Simulation summary

When a Mn substitutional on Ir in Ti2IrSi2 (space group C2/m) (1 of 6 replaced) is calculated with LDA (remark: doubtful: it includes the strain energy of another functional's geometry), the ΔE_sub is 0.80 eV.
We ran BEEF-vdW on a Bi substitutional on vanadium in Sr3HfV2O9 (space group P-3m1) (1 of 4 replaced) (remark: doubtful: it includes the strain energy of another functional's geometry) and found that its ΔE_sub is 4.83 eV.
When N substituting for O (1-fold site) in BaH5O3Br (space group P4/nmm) (1 in 12) is calculated with SevenNet-l3i5+D3(BJ) (machine-learned potential) (remark: doubtful), the ΔE_sub is 4.49 eV.
We ran GGA-PBEsol on a F substitutional on C in Zr2C (space group C2/m) (1 of 12 replaced) and found that its ΔE_sub is -1.24 eV.
When an Ag substitutional on Cu (site 1 of 2) in kesterite-type Cu2ZnGeS4 (1 of 8 replaced) is calculated with GAM, the ΔE_sub is 0.30 eV.
We ran PET-OMat-S (machine-learned potential) on a Hf substitutional on Y (next to 6 S) in Y3SeS2 (space group P-3m1) (1 of 12 replaced) and found that its ΔE_sub is 1.95 eV.
We ran r²SCAN on a Si substitutional on Ga (site 2 of 3) in ordered In1.5Ga1.5N2As (space group P3m1) (1 of 9 replaced) and found that its ΔE_sub is -0.33 eV.
We ran rVV10 on Be substituting for S (site 1 of 2) in S (space group P32) (1 in 27) and found that its ΔE_sub is -0.16 eV.
We ran HSE06 on a Sb substitutional on Sn in Ta5VSn2 (space group P-4m2) (1 of 8 replaced) (remark: doubtful: it includes the strain energy of another functional's geometry) and found that its ΔE_sub is -0.58 eV.
We ran r²SCAN+rVV10 on Ni substituting for Fe in FeCo2AlC (space group P2/m) (1 in 6) (remark: doubtful: it includes the strain energy of another functional's geometry) and found that its ΔE_sub is -0.50 eV.
When a Lu substitutional on Nb in B-Nb2O5 (1 of 8 replaced) is calculated with GGA-PBEsol, the ΔE_sub is 3.07 eV.
When an As substitutional on Te in AgCu2SbTe4 (space group I-42m) (1 of 20 replaced) is calculated with HSE06, the ΔE_sub is 0.98 eV.
We ran MACE-MPA-0 (machine-learned potential) on a Pt substitutional on Ti in NiAs-type TiSe (1 of 18 replaced) and found that its ΔE_sub is 2.42 eV.
We ran HSE06 on a Be substitutional on Si in zinc-blende Si0.5Ge0.5 (1 of 16 replaced) (remark: doubtful: it includes the strain energy of another functional's geometry) and found that its ΔE_sub is 1.84 eV.
We ran HSE06 on a Hg substitutional on Cu (site 1 of 2) in Cu3AsS4 (space group Pmn2_1) (1 of 12 replaced) and found that its ΔE_sub is 1.57 eV.
When a vanadium substitutional on Zr in ZrPdAg (space group P4/nmm) (1 of 8 replaced) is calculated with SevenNet-l3i5 (machine-learned potential), the ΔE_sub is 1.25 eV.
When a Cl substitutional on Br in Fr2LaAgBr6 (space group Fm-3m) (1 of 18 replaced) is calculated with HSE06 (remark: doubtful: it includes the strain energy of another functional's geometry), the ΔE_sub is -0.29 eV.
We ran GGA-PBEsol on a B substitutional on C in Sc4GeC2Bi (space group P-6m2) (1 of 8 replaced) (remark: doubtful: the cells may differ in a second way, such as a distortion that only some of them made, so their differences needn't come from the stated change) and found that its ΔE_sub is 1.56 eV.
When a Sb substitutional on S (site 4 of 4) in V2TaMoS8 (space group P-6m2) (1 of 24 replaced) is calculated with LDA (remark: doubtful: it includes the strain energy of another functional's geometry), the ΔE_sub is 2.08 eV.
When an Au substitutional on Pt in YPtCuGa2 (space group P4/nmm) (1 of 6 replaced) is calculated with r²SCAN, the ΔE_sub is 0.90 eV.
We ran MS-PBEl on Ru substituting for V in Ba3V2O8 (space group R-3m) (1 in 8) (remark: doubtful: it includes the strain energy of another functional's geometry) and found that its ΔE_sub is 7.13 eV.
When a Pb substitutional on Si (next to 2 Ge and 2 Si) in ordered Si0.5Ge0.25Sn0.25 (space group I2_12_12_1) (1 of 16 replaced) is calculated with HSE06, the ΔE_sub is 0.67 eV.
We ran MACE-MPA-0 (machine-learned potential) on an Au substitutional on Co in LaCoNi (space group P-6m2) (1 of 8 replaced) and found that its ΔE_sub is -1.12 eV.
We ran r²SCAN on a Cr substitutional on vanadium in YVO4 (space group I4_1/amd) (1 of 8 replaced) (remark: doubtful) and found that its ΔE_sub is 2.79 eV.